Calculated properties

optB86b-vdW on r2SCAN geometries predicts that dissolved Y in NbAl3 [I4/mmm] (rich limits set by the pure elements or spontaneous vacancies, ignoring other compounds) (remark: the same calculation in r2SCAN missed its lab check) has an equilibrium activation energy of diffusion by Al vacancies, from its most stable site (Nb-rich) of 2.92 eV and an equilibrium activation energy of diffusion by Al vacancies, from its most stable site (Al-rich) of 5.68 eV.